First-principles data

According to LAK on r2SCAN geometries, an O atom (bonded to 4 In; 3.99 Å from the defect) at interstitial H (charge -1; as a hydroxyl; nearest metals In at 2.6 Å, In at 2.7 Å, In at 2.9 Å, In at 3.2 Å and In at 3.2 Å) in amorphous In2O3 (remark: such values missed their lab check; a learned potential made the glass; metals trap two of the electrons, and in HSE06 such forms are almost never as stable as charge +1; includes a lasting rearrangement of the glass) has a C_Q(¹⁷O) of 3.04 MHz.
At the r2SCAN+rVV10 level, a shorted FeCAP made of (001)-oriented Pca21 ZrO2 and Mo(110) electrodes (8 cation planes thick, bcc Mo strained to fit the film, abrupt single-domain model, polarization counted from cubic fluorite, with 1/2 O added and 1/2 H added for each outermost cation at its top interface, polarized toward the top interface, at the interface that the polarization points toward) (remark: not checked against measurements) shows a number of contacts per unit area between film H and electrode Mo atoms of 7.5 per nm², a d_min(H_film–Mo_electrode) of 1.75 Å, an average H–Mo contact length (H in the film, Mo in the electrode) of 1.87 Å, a number of contacts per unit area between film O and electrode Mo atoms of 20.0 per nm², a d_min(O_film–Mo_electrode) of 2.09 Å and an average O–Mo contact length (O in the film, Mo in the electrode) of 2.21 Å.
According to G0W0@ωB97X-D3(BJ)//ωB97X-D3(BJ), gaseous MnMe(CO)3 (name: tricarbonyl(methyl)manganese) (remark: not checked against measurements; a ground state's spin is unsure) has a BE of occupied level 1 (levels counted from the highest, degeneracies grouped) of 8.4 eV, a BE of occupied level 2 (levels counted from the highest, degeneracies grouped) of 8.6 eV, a BE of occupied level 3 (levels counted from the highest, degeneracies grouped) of 8.9 eV, a BE of occupied level 4 (levels counted from the highest, degeneracies grouped) of 9.6 eV, a BE of occupied level 5 (levels counted from the highest, degeneracies grouped) of 13.7 eV and a BE of occupied level 6 (levels counted from the highest, degeneracies grouped) of 14.7 eV.
According to LAK on r2SCAN geometries, a Zn atom (bonded to 4 O; 3.42 Å from the defect) at interstitial H (charge -1; as H on metal; nearest metals Zn at 1.5 Å, Zn at 2.0 Å, Zn at 2.7 Å, Zn at 2.8 Å and Zn at 3.0 Å) in amorphous oxide of Ga and Zn in the atomic ratio 1:5 (remark: such values missed their lab check; a learned potential made the glass; usually not the lowest form at this charge; the sign means little, as η is near 1) has a ⁶⁷Zn quadrupolar coupling constant C_Q of -21.2 MHz.
At the DFT-PBEsol level, Ru diffusion along the Σ5(210)[001] STGB in fcc Rh (remark: the same calculation in r2SCAN missed its lab check) shows a Ru_Rh–V_Rh pair migration barrier along [1-20] of 1.55 eV, an Em of the Ru interstitial/interstitialcy along [001] of 1.02 eV and an Em of the Ru interstitial/interstitialcy along [1-20] of 1.26 eV.
At the rev-vdW-DF2 level, SiF3CH3* → SiF2CH3* + F* on Co/Si-terminated CoSi2(110) (remark: this method missed its lab check) shows an activation barrier relative to the adsorbed reactant of 1.03 eV and an apparent activation energy relative to the gas-phase reactant of 0.74 eV.
According to DFT-HSE06, Ca on Ga's site next to interstitial F in wurtzite GaN (P63mc) (charge -1, spin 1/2, about C1 symmetry, nucleus: N with 4 Ga at 1.94 to 1.96 Å, 2.72 Å from the atom with the most spin) has a nitrogen-14 hyperfine interaction tensor eigenvalue closest to zero of 8.08 MHz, a principal component of A(¹⁴N) with the second-largest magnitude of 8.09 MHz, a principal ¹⁴N hyperfine coupling constant of largest magnitude of 23.5 MHz and a core-polarization correction to the ¹⁴N Fermi-contact hyperfine coupling of -5.07 MHz.
At the binary-encounter-Bethe (BEB) theory on G0W0 levels//ωB97X-D3(BJ) level, gaseous GaClBr2 (name: dibromochlorogallium) (remark: not checked against measurements) shows an electron-impact TICS at 100 eV of 13.3 Å², an electron-impact TICS at 200 eV of 10.3 Å², an electron-impact TICS at 500 eV of 6.13 Å² and an electron-impact TICS at 1000 eV of 3.77 Å².
At the r2SCAN ΔSCF on HSE06 geometries level, a Zr atom (bonded to 6 O at 2.07 to 2.61 Å; 2.2 Å from the defect's centre; 1.6 Å into the amorphous ZrO2 from the interface) at an O vacancy (charge +1; spin moment 1 μB; 1.8 Å into the amorphous ZrO2 from the interface) in a stack of a-ZrO2 on a-Al2O3 (remark: atoms' shifts narrowly missed their lab check; one small model of the interface; the mean of any spin-split line) shows a defect-induced shift in the Zr 3d binding energy of the same atom of -0.97 eV.
According to r2SCAN+rVV10, the clean Ta(110) surface after uptake of 13.0 O atoms/nm² (in-plane supercell area: 0.92 nm2) (remark: this method missed its lab check on level shifts) has a work function (WF) of 4.96 eV and a shift in work function (ΔΦ) caused by the surface modification of 0.01 eV.
At the ωB97M-V//r2SCAN+rVV10 level, the reaction CH3* + H* → CH4(g) (recombinative desorption) at two bonded surface atoms (In-CH3 and As-H) on otherwise adsorbate-free InAs(110) surface (1.57 nm² simulation cell) (remark: not checked against measurements) shows an energy change of reaction, final state = separated products of -0.34 eV, an energy change of reaction up to the adsorbed products of -0.58 eV and an E_des of the gaseous product of 0.23 eV.
According to DFT-r2SCAN, vanadium on the tungsten site in tungsten trioxide (WO3) (P21/c) (remark: this charge state isn't settled) has a minimum V–O interatomic distance in charge state +3 of 1.66 Å, an off-centre displacement of the V atom at charge +3 of 0.70 Å, a minimum V–O interatomic distance in charge state +2 of 1.67 Å, an off-centre displacement of the V atom at charge +2 of 0.55 Å, a minimum V–O interatomic distance in charge state -1 of 1.66 Å and an off-centre displacement of the V atom at charge -1 of 0.19 Å.
At the harmonic transition-state theory on RPBE//rev-vdW-DF2 level, conversion of surface-bound cyclo[C(CH2CH)CHCHCHCH] to cyclo[C(CH2C)CHCHCHCH] by O adatoms, with OH* as co-product, on Ir(100) shows a log₁₀(k_−1/s⁻¹), reverse step, per site with θ = 1 for each reacting adsorbate, T = 300 °C of 7.6.
At the DFT-r2SCAN level, H interstitial in amorphous In-Si-O (In:Si = 14:1) (152-atom cell, configuration 3) (remark: a learned potential made the glass; not checked against measurements) shows an average site energy over all O sites, referenced to the lowest-energy configuration found, q = +1 of 0.87 eV and a standard deviation of the O-site energies, all sites, +1 charge state of 0.43 eV.
At the DD-PBE0 + transition-state theory with r2SCAN prefactors level, oxygen vacancy in amorphous indium–tin–zinc oxide (In:Sn:Zn atomic ratio 4:1:1) (avg. over sites) (remark: a learned potential made the glass; not checked against measurements; only 5 of 24 sites gave a value; in r2SCAN it would probably ionise first at most sites; a larger cell would probably lower r2SCAN's barrier at most sites) shows a log10(k/s⁻¹) for the lowest-barrier vacancy jump at 100 °C, q = 0 of -11.1, a log10(k/s⁻¹) for the lowest-barrier vacancy jump at 250 °C, q = 0 of -3.9 and a log10(k/s⁻¹) for the lowest-barrier vacancy jump at 400 °C, q = 0 of 0.1.
At the rev-vdW-DF2 level, Mo(PhEt) adsorbed on Mo(321) precovered with 13.2 O per nm² (1.67 nm² cell, PhEt: ethylbenzene) (remark: the layer has a lower arrangement that the search missed) shows a Bader charge on the adsorbate (net) of 0.71 e, an adsorption-induced work function shift Δφ of -1.13 eV and an upper end of the adsorbate's harmonic vibrational spectrum of 3122 cm⁻¹.